## rhombohedral InB4N2P3 (R3m)
r²SCAN+rVV10 results
average volume per atom: 11 A^3/atom